organosilicate glass (SiCOH) with two methyl groups to three Si (modelled as Si27C18O45H54), reaction Si-O + HBr → Si-Br + H-O of one molecule with one Si-O bond, at one 1.63 Å bond picked for a low transition state, with the attacked Si bonded to 3 O and 1 C, and the leaving O to 2 Si at an angle of 140° to the bond by rev-vdW-DF2 on r2SCAN+rVV10 geometries (remark: not checked against measurements; the glass is a bond-switching model) -> encounter complex energy relative to the infinitely separated molecule and glass -0.33 eV